We ran SCAN+rVV10 on ThTeF2 [Pmmn] and found that its photon energy at which the absorption coefficient reaches 10 μm⁻¹ is 1.964 eV, its 589 nm reflectivity is 28.75 %, its n(589 nm) is 3.179, its extinction coefficient k at 589 nm is 0.618, its n(193 nm) is 1.703 and its extinction coefficient k at 193 nm is 1.768.

We ran HSE06 hybrid DFT on the lead mercury sulfide PbHg2S3 [Cc] and found that its photon energy at which the absorption coefficient reaches 10 μm⁻¹ is 2.308 eV, its 589 nm reflectivity is 29.78 %, its n(589 nm) is 3.401, its extinction coefficient k at 589 nm is 0.071, its n(193 nm) is 1.835 and its extinction coefficient k at 193 nm is 1.743.

When the magnesium cadmium zinc selenide MgCdZnSe3 [P63mc] (1.5 GPa) is calculated with DFT (PBEsol), the photon energy at which the absorption coefficient reaches 10 μm⁻¹ is 2.757 eV, the 589 nm reflectivity is 23.06 %, the n(589 nm) is 2.829, the extinction coefficient k at 589 nm is 0.218, the n(193 nm) is 2.165 and the extinction coefficient k at 193 nm is 2.220.

When the calcium copper titanium sulfide CaCu2TiS4 [I222] (3 GPa) is calculated with mTASK (remark: doubtful: so small a gap may close between the k-points), the photon energy at which the absorption coefficient reaches 10 μm⁻¹ is 1.431 eV, the 589 nm reflectivity is 28.26 %, the n(589 nm) is 3.020, the extinction coefficient k at 589 nm is 0.824, the n(193 nm) is 1.798 and the extinction coefficient k at 193 nm is 1.403.

We ran DFT (PBEsol) on ordered Mg0.5Cd0.5Se [Amm2] (+0.5% biaxial strain parallel to (100)) and found that its photon energy at which the absorption coefficient reaches 10 μm⁻¹ is 2.779 eV, its 589 nm reflectivity is 21.76 %, its n(589 nm) is 2.730, its extinction coefficient k at 589 nm is 0.208, its n(193 nm) is 2.350 and its extinction coefficient k at 193 nm is 1.975.

We ran r2SCAN meta-GGA on the mercury molybdenum oxide HgMoO4 [P2/c] and found that its photon energy at which the absorption coefficient reaches 10 μm⁻¹ is 2.789 eV, its n(589 nm) is 2.931, its extinction coefficient k at 589 nm is 0.021, its n(193 nm) is 1.667 and its extinction coefficient k at 193 nm is 1.124.

When the potassium cadmium fluoride K3Cd2F7 [I4/mmm] (in the unit cell of K3Zn2F7) is calculated with HSE06 hybrid DFT, the photon energy at which the absorption coefficient reaches 10 μm⁻¹ is 7.959 eV, the 589 nm reflectivity is 3.436 %, the n(589 nm) is 1.455, the extinction coefficient k at 589 nm is 0.000, the n(193 nm) is 1.558 and the extinction coefficient k at 193 nm is 0.000.

We ran rev-vdW-DF2 on PbGe2Br6 [C2/m] and found that its photon energy at which the absorption coefficient reaches 10 μm⁻¹ is 3.114 eV, its 589 nm reflectivity is 22.83 %, its n(589 nm) is 2.830, its extinction coefficient k at 589 nm is 0.001, its n(193 nm) is 0.568 and its extinction coefficient k at 193 nm is 1.921.

We ran EV93 on perovskite CdTiO3 [Pnma] and found that its photon energy at which the absorption coefficient reaches 10 μm⁻¹ is 2.734 eV, its 589 nm reflectivity is 23.97 %, its n(589 nm) is 2.919, its extinction coefficient k at 589 nm is 0.000, its n(193 nm) is 1.870 and its extinction coefficient k at 193 nm is 1.321.

We ran HSE06 hybrid DFT on Ga6As3P2Sb [Cm] (+1% uniaxial strain along [001]) and found that its photon energy at which the absorption coefficient reaches 10 μm⁻¹ is 1.906 eV, its 589 nm reflectivity is 40.33 %, its n(589 nm) is 4.367, its extinction coefficient k at 589 nm is 0.685, its n(193 nm) is 1.402 and its extinction coefficient k at 193 nm is 2.796.

We ran HSE06 hybrid DFT on the lithium silver lutetium telluride Li3AgLu4Te8 [P-3m1] and found that its photon energy at which the absorption coefficient reaches 10 μm⁻¹ is 2.551 eV, its 589 nm reflectivity is 28.97 %, its n(589 nm) is 3.329, its extinction coefficient k at 589 nm is 0.070, its n(193 nm) is 2.011 and its extinction coefficient k at 193 nm is 2.406.

We ran r2SCAN meta-GGA on the lead aluminum tin oxide PbAl2SnO6 [Amm2] and found that its photon energy at which the absorption coefficient reaches 10 μm⁻¹ is 2.916 eV, its 589 nm reflectivity is 19.27 %, its n(589 nm) is 2.543, its extinction coefficient k at 589 nm is 0.220, its n(193 nm) is 2.213 and its extinction coefficient k at 193 nm is 1.015.

When NaCaAs [F-43m] (on the lattice of NaCaP) is calculated with r2SCAN50, the photon energy at which the absorption coefficient reaches 10 μm⁻¹ is 4.928 eV, the 589 nm reflectivity is 13.45 %, the n(589 nm) is 2.158, the extinction coefficient k at 589 nm is 0.000, the n(193 nm) is 3.108 and the extinction coefficient k at 193 nm is 1.150.

When the magnesium telluride MgTe [F-43m] (-1.5% [111] uniaxial strain) is calculated with revPBE0, the photon energy at which the absorption coefficient reaches 10 μm⁻¹ is 4.937 eV, the 589 nm reflectivity is 14.69 %, the n(589 nm) is 2.243, the extinction coefficient k at 589 nm is 0.000, the n(193 nm) is 2.233 and the extinction coefficient k at 193 nm is 2.565.

We ran r2SCAN meta-GGA on the calcium gallium oxide Ca3Ga2O6 [I4/mmm] (+1% [100] uniaxial strain) and found that its photon energy at which the absorption coefficient reaches 10 μm⁻¹ is 4.981 eV, its 589 nm reflectivity is 10.78 %, its n(589 nm) is 1.978, its extinction coefficient k at 589 nm is 0.000, its n(193 nm) is 2.364 and its extinction coefficient k at 193 nm is 0.513.

When PtS2O8 [C2/m] is calculated with rev-vdW-DF2, the photon energy at which the absorption coefficient reaches 10 μm⁻¹ is 2.379 eV, the 589 nm reflectivity is 20.49 %, the n(589 nm) is 2.646, the extinction coefficient k at 589 nm is 0.138, the n(193 nm) is 1.544 and the extinction coefficient k at 193 nm is 0.652.